Computed values

[optB86b-vdW] Hf2ZnNi3Al2 (P-4m2, tetragonal): density of states within about 0.2 eV of the Fermi level = 0.478 states/eV per atom
[optB86b-vdW] TiPt2Se6 (P-3m1, trigonal), at 8 gigapascals: density of states within about 0.2 eV of the Fermi level = 0.294 states/eV per atom